Computed values

Task: estimate the r²SCAN result for monoclinic MnCu5 (C2/m).
Answer: crystallographic density D_x 8.61 g/cc, E_hull (compound itself excluded from the hull) 26 meV per atom, cohesive energy E_c 3.79 eV per atom and DOS at E_F 0.35 per eV per atom

Task: estimate the r²SCAN result for tetragonal SrHo2PdO5 (P4/mbm).
Answer: crystallographic density D_x 8.42 g/cc and E_hull (compound itself excluded from the hull) 56 meV per atom

Task: estimate the r2SCAN+rVV10 result for cubic Ga3AlSb4 (P-43m).
Answer: crystallographic density D_x 5.24 g/cc, E_hull (compound itself excluded from the hull) 2 meV per atom and cohesive energy E_c 3.21 eV per atom

Q: What does r²SCAN give for monoclinic Sc2WC2 (C2/m)?
A: The crystallographic density D_x is 7.18 g/cc, the E_hull (compound itself excluded from the hull) is 29 meV per atom, the cohesive energy E_c is 6.79 eV per atom and the DOS at E_F is 0.45 per eV per atom.